DFT results

At the DFT-PBEsol level, YZr2N3 (I4/mmm) shows a heat of formation of -1.89 eV/atom.

At the DFT (r2SCAN) level, LaSrO2Br (Cmcm) shows a heat of formation of -3.17 eV/atom.

According to r2SCAN+rVV10, the (112) facet of W7Zr (P4/mmm) has an E_vac − EF of 4.75 eV.

At the DFT-PBEsol level, Cu3PtSr4 (Pmm2) shows a shear modulus μ of 20 GPa and a Young modulus of 50 GPa.